First-principles data

1. SiGe, Ru migration by the interstitial mechanism, ordered zinc-blende, charge 0, unpaired electrons: 2: RPA+ on r2SCAN's orbitals (remark: The search reached its limit of time before it had tried every likely hop, so a lower path is likelier than usual; r2SCAN's gap at that k-point is only 0.50 eV in one structure, and the RPA is unsure at small gaps) barrier to long-range migration in 3D 1.02 eV
2. ordered ferroelectric Hf₀.₅Zr₀.₅O₂ (Pc, No. 7), tungsten diffusing interstitially, +2 charge state: DFT (r2SCAN) [0 0 1] migration barrier 2.84 eV, (0 1 0) in-plane migration barrier (upper bound) 3.23 eV, E_m (3D, upper bound) 3.94 eV
3. θ-Al₂O₃ (C2/m, No. 12), tungsten diffusing interstitially, +2 charge state, unpaired electrons: 2: hybrid DFT (HSE06) [0 1 0] migration barrier 1.16 eV
4. hexagonal BN (P6₃/mmc, No. 194), fluorine diffusing interstitially, -1 charge state: DFT (r2SCAN) migration barrier within the (0 0 1) plane 0.49 eV
5. ZnTe, tantalum diffusing interstitially, +2 charge state, unpaired electrons: 3: DFT (r2SCAN) (remark: The search reached its limit of time before it had tried every likely hop, so a lower path is likelier than usual; If the spin changes on the way, to 1 unpaired electrons, the barrier in r2SCAN could be as low as 1.74 eV) E_mig for 3D diffusion 1.87 eV
6. cubic perovskite BaZrO₃, vacancy-mediated barium self-diffusion, ion charge: 2, path: the easiest: HSE06 on a learned potential's paths migration barrier 3.99 eV
7. rhombohedral YOF, vacancy-mediated yttrium self-diffusion, -3 charge state: RPA+ on r2SCAN's orbitals (remark: not checked against measurements) migration barrier for a second-nearest-neighbor hop of 3.80 Å 3.49 eV
8. Ga2O3, Mo migration by the interstitial mechanism, β-phase, charge +4, unpaired electrons: 2: hybrid DFT (HSE06) (remark: r2SCAN's barrier changed by +0.31 eV from the smaller supercell to the larger, so it may not be converged in the cell's size; In r2SCAN a form with the displaced host atom further from the guest, or the host further rearranged, lies up to 0.3 eV below the lowest compact form; r2SCAN's value in the smaller cell, where this and the later corrections are taken, differs from the larger cell's by 0.32 eV; this method missed its lab check) [0 0 1] migration barrier 1.36 eV